Calculated properties

We ran r²SCANh on Ga7Al8BAs8P8 in P1 and found that its formation energy per atom is -0.54 eV/atom.